First-principles data

NiPt5Rh6 [#71]
functional: r2SCAN + spin-orbit coupling
orbital moment μL of Ni for b-axis magnetisation: 0.029 Bohr magnetons
local orbital moment on Ni for spin quantisation along the c axis: 0.043 Bohr magnetons